Simulation summary

Ga3B2P5 (No. 44) was studied in LDA, where its volume equals 16.0 Å3/atom.